DFT-r2SCAN run on trigonal Ra3CdSi2O8 [P-3m1, no. 164] finished: mean atomic volume = 15.9 Å3/atom